compound	symmetry	case	functional	remark	result
amorphous-phase InGaZnO4	-	O atom (bonded to 1 In, 1 Ga and 2 Zn; 2.53 Å from the defect) at interstitial H (charge +1; as a hydroxyl; nearest metals Ga at 2.4 Å, Zn at 2.5 Å, Zn at 2.7 Å, Zn at 2.8 Å and Ga at 2.9 Å)	r²SCAN	such values missed their lab check; a learned potential made the glass; includes a lasting rearrangement of the glass	C_Q(¹⁷O) -3.07 MHz; η_Q 0.67
gas-phase ion-pair dissociation e⁻ + RuO2F → RuOF⁺ + O⁻ + e⁻	-	-	CCSD(T)//ωB97X-D3(BJ)	not checked against measurements; some of this molecule's thresholds have a large triples correction	0 K thermochemical threshold energy 12.55 eV
gas-phase ion-pair formation e⁻ + MoMe(CO)2 → Mo(CO)2⁺ + CH3⁻ + e⁻	-	-	CCSD(T)//ωB97X-D3(BJ)	not checked against measurements; some of this molecule's thresholds have a large triples correction	0 K thermochemical threshold energy 9.33 eV
ruthenium	#194	one fluorine atom captured by a single vacancy, F in 3-fold Ru coordination	r²SCAN	-	QTAIM atomic charge q(F) -0.68 e; F Bader volume 8.8 Å3
gas-phase atomization of BO to B + O	-	-	ωB97M-V//ωB97X-D3(BJ)	not checked against measurements	dissociation energy at 0 K 8.26 eV
Al_Ni at the Σ5 (310)[001] STGB of CsCl-type NiAl	-	most stable position, 1 antisite/0.78 nm²	r²SCAN	-	smallest Al-Ni interatomic spacing involving the antisite atom 2.25 Å; nearest-neighbour Al-Al distance of the antisite atom 2.60 Å; Bader partial charge of the Al antisite defect atom 0.92 e; site volume of the Al antisite atom by Voronoi analysis 14.4 Å3
HfSiO4	I41/amd	N on O's site next to P on Si's site, charge -2, Cs symmetry, local vibrational mode: the highest of 3, mainly a stretch of P-N	PBEsol at r²SCAN's lattice	its lab check passed, but had no case like this; may lie within the host's longitudinal optical band	ν_harm 1148 cm^-1
reaction WClBr3(g) + e⁻ → WBr3(g) + Cl⁻(g)	-	-	PBE0-D3(BJ)//ωB97X-D3(BJ)	not checked against measurements	0 K thermochemical threshold energy 0.38 eV
a 5-atom Mg cluster on bare cubic TaN(100), distorted	-	unreacted with the surface	GGA-PBEsol	the same calculation in r2SCAN+rVV10 missed its lab check; a larger cell may hold a lower, longer shape; a soft, vacancy-free slab, unlike the real crystal	energy of the heaped or upright form less the flat-lying form 0.64 eV
a free-standing (001) film of 5 cation layers cut from β (C2/m) Ga2O3	-	indexed on a 12.2 × 3.0 × 5.8 Å cell, bare	one-shot HSE06 on r²SCAN+rVV10 orbitals and geometries	not checked against measurements; the k-mesh can miss a band edge	E_EA from the bulk CB edge on the high-vacuum-level side of the film 5.32 eV; electron affinity from the bulk CBM at the surface with the lower vacuum level 5.17 eV
zinc blende Ge0.5Si0.5	-	point defect B_i, ordered cell, defect charge +1, scattering by free carriers not included	PBEsol (partly with r²SCAN force constants) + T-matrix and Boltzmann transport	the same calculation in r2SCAN missed its lab check on dopants that give free carriers; from a small supercell, whose images affect the defect strongly; the real, disordered material conducts heat much less well	number density of defects degrading the 300 K lattice thermal conductivity by 10% 1.3e+19 per cm³; number density of defects degrading the 300 K lattice thermal conductivity by 50% 2.6e+20 per cm³
formation of SiHF* and an adsorbed hydrogen atom from SiH2F* on silicon-terminated C49-type TiSi2(021) (Miller indices for a < c < b)	-	-	harmonic transition-state theory on optB88-vdW//rev-vdW-DF2	the same calculation in rev-vdW-DF2 missed its lab check on barriers; the surface itself rearranges	log10 k_fwd (s⁻¹) at 200 °C 7.9; log10 k_fwd (s⁻¹) at 300 °C 8.7; log10 k_fwd (s⁻¹) at 400 °C 9.3; 300 °C reverse rate constant per site at unit coverages, log10(k/s⁻¹) 7.7
*Ir(CH2CHCH2)2 + *O → *Ir(CH2CHCH2)(CH2CHCH) + *OH on Ir(111)	-	-	RPBE//rev-vdW-DF2	the barrier may be far too high, as the path may not begin at the reactant's lowest pose	activation energy relative to the separately adsorbed reactants 1.22 eV
TiI4 + SiH2Cl2 → TiHI3 + SiHCl2I TS (ligand exchange, gas phase)	-	singlet pathway	ωB97X-D3(BJ)	-	imaginary frequency ν‡ (absolute value) 62 cm^-1; Ti–Si distance for the extra bond between the two reactants 3.16 Å; Ti–Si Mayer BO (additional inter-reactant bond) 0.20; net charge of the first reactant fragment from Hirshfeld population analysis 0.14 e
3C-silicon carbide	#216	O_C–Vac_C, 3C, q = +1, S = 1/2, approx. Cs point group	r²SCAN on HSE06 geometries	-	N↑ − N↓ summed over all C atoms 0.37 electrons; N↑ − N↓ summed over all O atoms 0.00 electrons; N↑ − N↓ summed over all Si atoms 0.64 electrons
SiF3CH3(ads) → SiF2CH3(ads) + F(ads) on Si-terminated tetragonal MoSi2(112)	-	-	r²SCAN+rVV10//rev-vdW-DF2	the same calculation in rev-vdW-DF2 missed its lab check	intrinsic activation energy of the surface step, from the adsorbed reactant 0.98 eV; E_TS − E(gas-phase reactant) 0.64 eV
ZrCl4 adsorbed on bare bixbyite Y2O3(111)	-	coverage 0.52 per nm², intact	ωB97M-V//r²SCAN+rVV10	not checked against measurements	E_ads (negative for stable adsorption) -4.09 eV
zinc blende gallium phosphide	#216	point defect O_i	HSE	-	nearest-neighbor O-P distance (charge state 0) 1.60 Å; nearest-neighbor O-Ga distance (charge state -2) 2.04 Å
fluorine-on-oxygen substitutional defect in amorphous indium-gallium-zinc oxide (In:Ga:Zn molar ratio of 2:3:1)	-	at the oxygen site bound to gallium at 1.86 and 2.06 Å and to indium at 2.20 and 2.23 Å prior to defect formation	DD-PBE0	a learned potential made the glass; not checked against measurements; one site in one model	ΔE_rxn of O vacancy filling (½F2 reference, charge 0 → +1, E_F = E_C, negative when favored) -3.74 eV; ΔE_rxn of O vacancy filling (½F2 reference, charge +2 → +1, E_F = E_C, negative when favored) -5.06 eV
gaseous SbS	-	name: antimony monosulfide	ωB97X-D3(BJ)	-	distance between Sb and S 2.181 Å
the gas-phase reaction S(OEt)2 → SH(OEt) + MeCHO	-	-	ωB97M-V//PBE0-D3(BJ)	not checked against measurements	enthalpy of reaction at 298 K 17.6 kJ mol⁻¹; reaction Gibbs energy, Δ_rG, at T = 298 K and p = 1 bar -37 kJ mol⁻¹; reaction Gibbs energy, Δ_rG, at T = 500 K and p = 1 bar -77 kJ mol⁻¹; reaction Gibbs energy, Δ_rG, at T = 700 K and p = 1 bar -116 kJ mol⁻¹
amorphous Ga-Zn-O with Ga:Zn = 1:2	-	Zn atom (bonded to 4 O at 1.97 to 2.06 Å), pristine structure from quench run 2	r²SCAN with semicore states	such values missed their lab check; a learned potential made the glass	⁶⁷Zn quadrupolar coupling constant C_Q 17.3 MHz
gas-phase dissociative electron attachment e⁻ + HfI(NMe2) → HfI + NMe2⁻	-	-	CCSD(T)//ωB97X-D3(BJ)	not checked against measurements	0 K thermochemical threshold energy 3.74 eV
wurtzite gallium nitride	-	O_N–Vac_Ga, charge 0, spin 1, about Cs symmetry, nucleus: Ga with 4 N at 1.88 to 1.99 Å, 4.68 Å from the atom with the most spin	DD-PBE0 on HSE06 geometries	the ground state is unsure	e²qQ/h for ⁶⁹Ga -23.4 MHz; local spin population from Voronoi analysis 0.001 electrons